First-principles data

When MoBr2 (Cmce) is measured, the density is 4.88 g/cm³ (290.65 K). r2SCAN+U+rVV10 gives molybdenum dibromide (P2₁/c, no. 14) a density of 4.75 g/cm³ and an energy above competing phases of 204 meV/atom.

r2SCAN gives Cu4ZnO3 (C2) a density of 6.06 g/cm³, an energy above competing phases of 124 meV/atom and a cohesive energy of 3.87 eV/atom.

r2SCAN predicts that TiHfN (Cmmm, no. 65) has a density of 9.64 g/cm³, an energy above competing phases of 19 meV/atom, a cohesive energy of 6.67 eV/atom and a states at Fermi level of 0.42 per eV per atom.

r2SCAN+rVV10 predicts that Hf₂AgSe₄ (P2/m, no. 10) has a density of 7.98 g/cm³, an energy above competing phases of 116 meV/atom, a cohesive energy of 5.12 eV/atom and a states at Fermi level of 0.34 per eV per atom.

r2SCAN gives Ru₇La₃ (P321, no. 150) a density of 9.31 g/cm³, an energy above competing phases of 69 meV/atom, a cohesive energy of 5.66 eV/atom and a states at Fermi level of 0.64 per eV per atom.

r2SCAN gives MoLi₂Te₃ (Pma2, no. 28) a density of 5.25 g/cm³, an energy above competing phases of 42 meV/atom, a cohesive energy of 3.31 eV/atom and a states at Fermi level of 0.14 per eV per atom.

r2SCAN gives LaScHfO5 (Fddd) a density of 6.78 g/cm³, an energy above competing phases of 50 meV/atom and a cohesive energy of 7.37 eV/atom.

In the lab, NbBO4 (zircon type, I41/amd) shows a density of 5.27 g/cm³ (X-ray density). r2SCAN gives NbBO4 (I41/a) a density of 5.68 g/cm³, an energy above competing phases of 196 meV/atom and a cohesive energy of 6.60 eV/atom.

r2SCAN predicts that Cu2PdGeO5 (P2/m) has a density of 6.69 g/cm³, a cohesive energy of 4.38 eV/atom and a states at Fermi level of 0.231 per eV per atom.

r2SCAN predicts that Ga₂Mg₃O₄ (P2₁/m, no. 11) has a density of 4.62 g/cm³, an energy above competing phases of 62 meV/atom, a cohesive energy of 4.78 eV/atom and a states at Fermi level of 0.07 per eV per atom.

r2SCAN gives HfLaO (P3̄, no. 147) a density of 9.61 g/cm³, an energy above competing phases of 59 meV/atom, a cohesive energy of 6.36 eV/atom and a states at Fermi level of 0.56 per eV per atom.

r2SCAN gives Li₆Sb₂O₇ (P1, no. 1) a density of 4.28 g/cm³, an energy above competing phases of 38 meV/atom and a cohesive energy of 4.23 eV/atom.